Simulation summary

With DFT (r2SCAN), we obtain for a Zn atom (with a share of the trapped electrons; neighbours O at 1.92, 1.99 and 2.26 Å; nearest metal Zn at 2.49 Å; 3.47 Å from the defect) at interstitial H (charge -1; as a hydroxyl; nearest metals Zn at 2.4 Å, Zn at 2.4 Å, Zn at 2.5 Å, Ga at 2.6 Å and Zn at 2.8 Å) in Ga-Zn-O in the amorphous phase (Ga:Zn at. ratio 1:5) (remark: a learned potential made the glass; metals trap two of the electrons, and in HSE06 such forms are almost never as stable as charge +1) an additional s electron count in the atom's sphere compared with its defect-free value of 0.07.
With DFT (r2SCAN), we obtain for an In atom (with a share of the trapped electrons; neighbours O at 2.09, 2.20, 2.20 and 2.46 Å; nearest metal In at 3.13 Å; 1.71 Å from the defect) at an O vacancy (charge 0; the missing O was bonded to 3 In and 1 Zn; nearest metals In at 1.7 Å, In at 2.2 Å, Zn at 2.3 Å, In at 2.7 Å and Zn at 3.4 Å) in In-Zn-O in the amorphous phase (In:Zn at. ratio 2:1) (remark: a learned potential made the glass; it may ionize in a larger cell) an additional s electron count in the atom's sphere compared with its defect-free value of 0.14.
With DFT (r2SCAN), we obtain for a Zn atom (with a share of the trapped electrons; neighbours O at 1.96, 1.99 and 2.00 Å; nearest metal Zn at 2.72 Å; 3.24 Å from the defect) at an O vacancy holding one H (charge -1; as H on metal; the missing O was bonded to 2 In and 2 Zn; nearest metals Zn at 1.9 Å, In at 2.1 Å, In at 2.3 Å, Zn at 2.7 Å and Zn at 3.2 Å) in amorphous In-Zn oxide (In:Zn = 1:2) (remark: a learned potential made the glass; it may ionize in a larger cell; metals trap two of the electrons, and in HSE06 such forms are almost never as stable as charge +1) an additional s electron count in the atom's sphere compared with its defect-free value of 0.05.
With DFT (r2SCAN), we obtain for an In atom (with a share of the trapped electrons; neighbours O at 2.17, 2.17, 2.18 and 2.48 Å; nearest metal Zn at 2.59 Å; 2.36 Å from the defect) at an O vacancy holding one H (charge -1; as H on metal; the missing O was bonded to 2 In and 2 Zn; nearest metals Zn at 2.0 Å, In at 2.0 Å, Zn at 2.2 Å, In at 2.4 Å and Zn at 3.1 Å) in non-crystalline In–Ga–Zn oxide with [In]:[Ga]:[Zn] = 5:1:6 (remark: a learned potential made the glass; it may ionize in a larger cell; metals trap two of the electrons, and in HSE06 such forms are almost never as stable as charge +1) an additional s electron count in the atom's sphere compared with its defect-free value of 0.22.
With DFT (r2SCAN), we obtain for a Ga atom (with a share of the trapped electrons; neighbours O at 1.85, 1.93 and 1.94 Å; nearest metal Zn at 2.40 Å; 1.7 Å from the defect) at an O vacancy holding one H (charge -1; as H on metal; the missing O was bonded to 1 In, 1 Ga and 1 Zn; nearest metals Ga at 1.7 Å, Zn at 1.7 Å, In at 2.4 Å, Ga at 2.6 Å and In at 2.9 Å) in amorphous InGaZnO4 (remark: a learned potential made the glass; it may ionize in a larger cell; metals trap two of the electrons, and in HSE06 such forms are almost never as stable as charge +1) an additional s electron count in the atom's sphere compared with its defect-free value of 0.13.
Calculations on an In atom (with a share of the trapped electrons; neighbours O at 2.17, 2.22, 2.26, 2.29 and 2.34 Å; nearest metal In at 2.86 Å; 1.82 Å from the defect) at an O vacancy with one H 2.8 Å away (charge -1; as H on metal; the missing O was bonded to 3 In; the metals nearest to the vacant site are In at 1.6 Å, In at 1.8 Å, In at 2.3 Å, In at 3.2 Å and Ga at 3.6 Å) in non-crystalline In–Ga–Zn oxide with [In]:[Ga]:[Zn] = 3:1:1 with DFT (r2SCAN) (remark: a learned potential made the glass; it may ionize in a larger cell; metals trap two of the electrons, and in HSE06 such forms are almost never as stable as charge +1) yield an additional s electron count in the atom's sphere compared with its defect-free value of 0.08.
Calculations on a Zn atom (with a share of the trapped electrons; neighbours O at 2.00, 2.18 and 2.30 Å; nearest metal Zn at 2.44 Å; 2.8 Å from the defect) at an O vacancy holding one H (charge -1; as H on metal; the missing O was bonded to 1 Ga and 3 Zn; nearest metals Ga at 1.8 Å, Zn at 2.1 Å, Zn at 2.2 Å, Zn at 2.8 Å and Zn at 3.2 Å) in amorphous Ga-Zn oxide (Ga:Zn = 1:2) with DFT (r2SCAN) (remark: a learned potential made the glass; metals trap two of the electrons, and in HSE06 such forms are almost never as stable as charge +1) yield an additional s electron count in the atom's sphere compared with its defect-free value of 0.14.
Calculations on an In atom (with a share of the trapped electrons; neighbours O at 2.07, 2.17, 2.21 and 2.59 Å; nearest metal In at 2.76 Å; 4.67 Å from the defect) at interstitial H (charge -1; as a hydroxyl; nearest metals Ga at 2.5 Å, In at 2.5 Å, In at 2.9 Å, In at 2.9 Å and Ga at 2.9 Å) in In-Ga-O in the amorphous phase (In:Ga at. ratio 2:1) with DFT (r2SCAN) (remark: a learned potential made the glass; metals trap two of the electrons, and in HSE06 such forms are almost never as stable as charge +1; includes a lasting rearrangement of the glass) yield an additional s electron count in the atom's sphere compared with its defect-free value of 0.15.
Calculations on an In atom (with a share of the trapped electrons; neighbours O at 2.09, 2.13, 2.15 and 2.62 Å; nearest metal In at 2.88 Å; 3.48 Å from the defect) at interstitial H (charge -1; as a hydroxyl; nearest metals Ga at 2.5 Å, In at 2.6 Å, In at 2.7 Å, In at 3.0 Å and In at 3.2 Å) in non-crystalline In–Ga–Zn oxide with [In]:[Ga]:[Zn] = 2:3:1 with DFT (r2SCAN) (remark: a learned potential made the glass; it may ionize in a larger cell; metals trap two of the electrons, and in HSE06 such forms are almost never as stable as charge +1) yield an additional s electron count in the atom's sphere compared with its defect-free value of 0.16.
Calculations on an In atom (with a share of the trapped electrons; neighbours O at 2.17, 2.19, 2.29 and 2.32 Å; nearest metal Zn at 2.57 Å; 4.3 Å from the defect) at interstitial H (charge -1; as a hydroxyl; nearest metals Zn at 2.3 Å, Ga at 2.3 Å, In at 2.5 Å, Ga at 2.8 Å and Ga at 3.0 Å) in amorphous In-Ga-Zn oxide (In:Ga:Zn = 1:4:1) with DFT (r2SCAN) (remark: a learned potential made the glass; metals trap two of the electrons, and in HSE06 such forms are almost never as stable as charge +1) yield an additional s electron count in the atom's sphere compared with its defect-free value of 0.19.
Calculations on a Ga atom (with a share of the trapped electrons; neighbours O at 1.85, 1.91 and 1.92 Å; nearest metal Ga at 2.42 Å; 1.53 Å from the defect) at an O vacancy (charge 0; the missing O was bonded to 3 Ga; nearest metals Ga at 1.5 Å, Ga at 1.6 Å, Ga at 2.3 Å, In at 3.5 Å and Ga at 3.7 Å) in amorphous In-Ga oxide (In:Ga = 1:5) with DFT (r2SCAN) (remark: a learned potential made the glass) yield an additional s electron count in the atom's sphere compared with its defect-free value of 0.09.
Calculations on a Ga atom (with a share of the trapped electrons; neighbours O at 1.89, 1.90 and 1.94 Å; nearest metal In at 2.66 Å; 1.97 Å from the defect) at an O vacancy holding one H (charge -1; as H on metal; the missing O was bonded to 1 In and 2 Ga; nearest metals Ga at 2.0 Å, Ga at 2.2 Å, In at 2.3 Å, In at 2.8 Å and In at 3.5 Å) in In-Ga-O in the amorphous phase (In:Ga at. ratio 1:1) with DFT (r2SCAN) (remark: a learned potential made the glass; metals trap two of the electrons, and in HSE06 such forms are almost never as stable as charge +1; includes a lasting rearrangement of the glass) yield an additional s electron count in the atom's sphere compared with its defect-free value of 0.10.
Calculations on a Ga atom (with a share of the trapped electrons; neighbours O at 1.88, 1.89 and 1.92 Å; nearest metal Zn at 2.35 Å; 3.81 Å from the defect) at interstitial H (charge -1; as a hydroxyl; nearest metals Ga at 2.2 Å, Zn at 2.4 Å, Zn at 2.5 Å, Ga at 2.5 Å and Zn at 2.6 Å) in amorphous In-Ga-Zn oxide (In:Ga:Zn = 1:2:1) with DFT (r2SCAN) (remark: a learned potential made the glass; metals trap two of the electrons, and in HSE06 such forms are almost never as stable as charge +1; includes a lasting rearrangement of the glass) yield an additional s electron count in the atom's sphere compared with its defect-free value of 0.13.
Calculations on an In atom (with a share of the trapped electrons; neighbours O at 2.15, 2.17 and 2.31 Å; nearest metal In at 2.99 Å; 1.66 Å from the defect) at an O vacancy with one H 2.5 Å away (charge -1; as H on metal; the missing O was bonded to 3 In; the metals nearest to the vacant site are In at 1.7 Å, In at 2.0 Å, In at 2.5 Å, In at 3.3 Å and In at 4.0 Å) in amorphous In<sub>2</sub>O<sub>3</sub> (a-In<sub>2</sub>O<sub>3</sub>) with DFT (r2SCAN) (remark: a learned potential made the glass; it may ionize in a larger cell; metals trap two of the electrons, and in HSE06 such forms are almost never as stable as charge +1) yield an additional s electron count in the atom's sphere compared with its defect-free value of 0.16.
Calculations on a Ga atom (with a share of the trapped electrons; neighbours O at 1.92, 1.94 and 2.05 Å; nearest metal In at 2.87 Å; 2.45 Å from the defect) at interstitial H (charge -1; as a hydroxyl; nearest metals Ga at 2.4 Å, Ga at 2.5 Å, In at 2.6 Å, In at 2.7 Å and Zn at 3.2 Å) in non-crystalline In–Ga–Zn oxide with [In]:[Ga]:[Zn] = 3:1:2 with DFT (r2SCAN) (remark: a learned potential made the glass; it may ionize in a larger cell; metals trap two of the electrons, and in HSE06 such forms are almost never as stable as charge +1) yield an additional s electron count in the atom's sphere compared with its defect-free value of 0.19.
Calculations on a Zn atom (with a share of the trapped electrons; neighbours O at 1.94, 2.02 and 2.04 Å; nearest metal Zn at 2.69 Å; 1.44 Å from the defect) at an O vacancy with one H 3.0 Å away (charge -1; as H on metal; the missing O was bonded to 1 In and 3 Zn; the metals nearest to the vacant site are Zn at 1.4 Å, Zn at 1.5 Å, In at 2.1 Å, Zn at 2.5 Å and Zn at 3.2 Å) in amorphous In-Zn oxide (In:Zn = 1:3) with DFT (r2SCAN) (remark: a learned potential made the glass; it may ionize in a larger cell; metals trap two of the electrons, and in HSE06 such forms are almost never as stable as charge +1) yield an additional s electron count in the atom's sphere compared with its defect-free value of 0.05.
With DFT (r2SCAN), we obtain for a Ga atom (with a share of the trapped electrons; neighbours O at 1.92, 1.97 and 2.11 Å; nearest metal Ga at 2.85 Å; 3.16 Å from the defect) at interstitial H (charge -1; as a hydroxyl; nearest metals Ga at 2.5 Å, Ga at 2.5 Å, Ga at 2.7 Å, Ga at 3.2 Å and Ga at 3.2 Å) in amorphous Ga<sub>2</sub>O<sub>3</sub> (a-Ga<sub>2</sub>O<sub>3</sub>) (remark: a learned potential made the glass; metals trap two of the electrons) an additional s electron count in the atom's sphere compared with its defect-free value of 0.27.
Calculations on a Ga atom (with a share of the trapped electrons; neighbours O at 1.83, 1.87 and 1.89 Å; nearest metal Ga at 2.32 Å; 4.73 Å from the defect) at an O vacancy holding one H (charge -1; as H on metal; the missing O was bonded to 3 Ga; nearest metals Ga at 1.8 Å, Ga at 1.8 Å, Ga at 2.5 Å, Ga at 3.4 Å and Ga at 3.7 Å) in amorphous Ga-Zn oxide (Ga:Zn = 5:1) with DFT (r2SCAN) (remark: a learned potential made the glass; metals trap two of the electrons) yield an additional s electron count in the atom's sphere compared with its defect-free value of 0.12.
With DFT (r2SCAN), we obtain for an In atom (with a share of the trapped electrons; neighbours O at 2.18, 2.22, 2.37 and 2.41 Å; nearest metal Zn at 2.70 Å; 1.45 Å from the defect) at an O vacancy with one H 3.0 Å away (charge -1; as H on metal; the missing O was bonded to 1 In and 2 Zn; the metals nearest to the vacant site are In at 1.5 Å, Zn at 1.7 Å, Zn at 2.6 Å, Ga at 3.1 Å and Zn at 3.1 Å) in amorphous In-Ga-Zn oxide (In:Ga:Zn = 1:1:4) (remark: a learned potential made the glass; metals trap two of the electrons, and in HSE06 such forms are almost never as stable as charge +1) an additional s electron count in the atom's sphere compared with its defect-free value of 0.20.